{"compound": "ε-Ag2V4O11", "space_group": "C2/m", "system": "-1.5% uniaxial strain along [001]", "method": "PBE", "energy difference ΔE with respect to the unstrained lattice [meV per atom]": 0.623, "stress along the uniaxial loading direction (positive for tension) [GPa]": -0.871}
{"compound": "tetragonal Mo2N", "system": "(001)-plane biaxial strain: +1.5%", "method": "PBEsol", "strain component in the direction normal to (001) [%]": -1.662}
{"compound": "MgSiO3", "space_group": "R3c", "system": "-1.6% uniaxial strain along [1-100]", "method": "rigid-ion Morse (force field)", "softest optical mode frequency at q = 0 (negative if unstable) [cm-1]": 203.8}
{"compound": "Mg5ZnO6", "space_group": "#10", "system": "+1.5% shear deformation between [001] and [100]", "method": "r2SCAN", "calculated energy band gap [eV]": 4.18}
{"compound": "WMoS2Se2", "space_group": "#187", "method": "SCAN", "remark": "doubtful: it includes the strain energy of another functional's geometry", "ΔEf [eV/atom]": -0.75}
{"compound": "RuCoNiPdSi8", "space_group": "#160", "method": "PBE", "ΔEf [eV/atom]": -0.34}
{"compound": "PtPdSe2S2", "system": "sheet", "method": "PW91", "remark": "doubtful", "IP [eV]": 5.78}
{"compound": "Bi4S3Te3", "space_group": "#10", "method": "PBE+D3(BJ)", "softest optical mode frequency at q = 0 (negative if unstable) [cm-1]": 30.27}
{"compound": "HfTa2NbC4", "space_group": "#65", "method": "PBE", "largest Hf–ligand distance in the first coordination shell [angstrom]": 2.275}
{"compound": "InTaN2O", "space_group": "#12", "method": "PBEsol", "minimum first-shell coordination distance d_min of Ta [angstrom]": 2.020, "largest Ta–ligand distance in the first coordination shell [angstrom]": 2.094}
{"compound": "Mg4SnSiO8", "space_group": "#216", "method": "PBE", "remark": "without LO-TO splitting", "maximum zone-center phonon frequency (no LO-TO splitting) [cm-1]": 757}
{"compound": "TiNbN2", "space_group": "#166", "method": "r2SCAN", "V/N [Å^3/atom]": 10.1}
{"compound": "Sb3V3N8", "space_group": "#6", "method": "PBE", "hole effective mass (harmonic mean over directions) [m_0]": 0.755}
{"compound": "GdS", "space_group": "#225", "system": "(11-20)-plane biaxial strain: -1.5%", "method": "PBEsol", "net spin moment [μ_B/atom]": 0.00}
{"compound": "LiCuS", "space_group": "#216", "method": "PBE", "V/N [Å^3/atom]": 14.4}
{"compound": "Y2In3AlN6", "space_group": "#38", "method": "LDA (VWN)", "calculated Eg (direct) [eV]": 0.685}